Simulation summary

Formula, Space group, Functional, Minimum distance from Zn to any other atom [Å]
Zn3Sb2, C2/m, DFT (r2SCAN), 2.542